{"formula": "RhTeCl", "sg": "#160", "xc": "r2SCAN+rVV10", "net moment [μB/atom]": 0.0}
{"formula": "ZnPdF6", "sg": "#148", "case": "compare: mixture", "xc": "RPBE", "band gap in RPBE [eV]": 1.45}
{"formula": "AgLuAu2Cl6", "sg": "P-1", "xc": "r2SCAN", "volume [Å³/atom]": 26}
{"formula": "XeF4", "sg": "#14", "lab value": "density 4.04 g/cm³ (monoclinic, X-ray diffraction)", "xc": "r2SCAN+D4", "density [g/cm³]": 4.23}
{"formula": "LuY2O4Br", "sg": "#63", "xc": "PBEsol", "volume [Å³/atom]": 17}
{"formula": "WOCl3", "sg": "#12", "xc": "PBE", "calculated band gap [eV]": 0.9}
{"formula": "rhombohedral KIO3", "lab value": "KIO3 (monoclinic): density 3.89 g/cm³ (298 K)", "xc": "r2SCAN", "density [g/cm³]": 3.98, "energy above competing phases [meV/atom]": 8, "cohesive energy [eV/atom]": 3.11}
{"formula": "Ba2CrWO6", "sg": "I4/mmm", "xc": "r2SCAN+U+rVV10", "calculated least direct gap [eV]": 1.02}
{"formula": "Cs2CaFe(CN)6", "sg": "#225", "xc": "r2SCAN", "energy of formation [eV/atom]": -0.5}
{"formula": "K4As2O7", "sg": "Cm", "xc": "PBE", "density [g/cm³]": 2.50, "energy above competing phases [meV/atom]": 50, "cohesive energy [eV/atom]": 4.03}
{"formula": "Rb3NaBe2F8", "sg": "P-3m1", "xc": "PBE", "net moment [μB/atom]": 0.0}
{"formula": "YCu2BS4", "sg": "#121", "xc": "r2SCAN", "calculated least direct gap [eV]": 0.28}